First-principles data

LDA + Kubo-Greenwood on PBEsol geometries predicts that randomly located carbon interstitial defects (C_i) in Ir (iridium) [Fm-3m, no. 225] (5.8 defects per 100 lattice sites, static lattice, directionally averaged) (remark: not checked against measurements; spin-orbit coupling, which is left out, would probably raise it) has a residual resistivity of 11.9 μΩ cm and a residual resistivity per defect concentration of 2.1 μΩ cm per % of sites.

PBEsol + Kubo-Greenwood gives randomly placed Cl atoms on C sites in WC [P-6m2] (2.9 per 100 lattice sites, or 6% of the C sites, atoms at rest, averaged over directions) (remark: not checked against measurements; over 15% unsure, as the sampled cells differ; the extrapolation to zero broadening is over 20% unsure; the cells have too few levels near the Fermi level for a sure extrapolation) a residual resistivity of 60.3 μΩ cm and a residual resistivity per defect concentration of 21 μΩ cm per % of sites.